Simulation summary

1. AlN (aluminum nitride) (#186), ordered alloy with P substituting for 1 of 8 N atoms, wurtzite, charge-neutral Al8N7P supercell, space group P3m1, uniaxial tension along [0001], other stress components relaxed: r²SCAN strain energy at 1% tensile strain 1.1 meV atom⁻¹, strain energy at 2.5% tensile strain 6.7 meV atom⁻¹, strain energy at 5% tensile strain 26.8 meV atom⁻¹, strain energy at 7.5% tensile strain 59.5 meV atom⁻¹, strain energy at 10% tensile strain 103.0 meV atom⁻¹, strain energy at 11.2% tensile strain 127.8 meV atom⁻¹
2. WSi2 (I4/mmm), C11b structure, in tension along [110], other stresses relaxed: r²SCAN (remark: past the first instability in r2SCAN) strain energy at 12.5% tensile strain 227.1 meV atom⁻¹, strain energy at 15% tensile strain 305.8 meV atom⁻¹, strain energy at 17.5% tensile strain 389.3 meV atom⁻¹, strain energy at 20% tensile strain 475.7 meV atom⁻¹, strain energy at 22.5% tensile strain 563.3 meV atom⁻¹, strain energy at 25% tensile strain 650.7 meV atom⁻¹